Simulation summary

## an O vacancy with added NH near the interface of amorphous La2O3 on amorphous SiO2, 1.8 Å into the amorphous La2O3 from interface 1
HISS results
remark: one site in one model; the defect moves or rebonds away from this site; a lower structure may be missing; the passivant doesn't stay bonded at the defect; includes a wider rearrangement of the stack; an unsure charge correction; not checked against measurements
binding energy (positive if bound) relative to a free NH radical (charge +2 before and after): 2.14 eV
binding energy (positive if bound) relative to a free NH radical (Fermi level at the VBM of amorphous La2O3): 12.48 eV
binding energy (positive if bound) relative to a free NH radical (Fermi level at mid-gap of amorphous La2O3): 2.56 eV